MACE-MPA-0 (machine-learned potential) gives cesium rubidium gadolinium sulfide (CsRb3Gd4S8) (R-3m) an energy of formation of -1.85 eV/atom. MS0 gives Pb4S2SeTe (I-42m) an energy of formation of -0.26 eV/atom.